Computed values

1. CoNi6Al [P4/mmm]: r2SCAN volume 10.8 Å³ per atom